Crystal & System & Method & Remark & Intra-adsorbate Al–Cl bond length [Å] \\
\hline
AlCl2 adsorbed on Rh(111) precovered with 9.9 AlCl per nm² & 1.01 nm² cell & rev-vdW-DF2 & an adsorbed state may be short-lived & 2.09 \\